First-principles data

Q: What does r2SCAN meta-GGA give for Al<sub>5</sub>Ni<sub>2</sub>V (I4/mmm)?
A: The ⟨V<sub>Bader</sub>⟩(V) is 15.0 Å^3, the ⟨V<sub>Bader</sub>⟩(Ni) is 19.1 Å^3 and the ⟨V<sub>Bader</sub>⟩(Al) is 10.5 Å^3.

Q: What does r2SCAN meta-GGA give for BaMg4Ga2 (Cmmm)?
A: The ⟨V<sub>Bader</sub>⟩(Ba) is 28.8 Å^3, the ⟨V<sub>Bader</sub>⟩(Mg) is 15.3 Å^3 and the ⟨V<sub>Bader</sub>⟩(Ga) is 42.2 Å^3.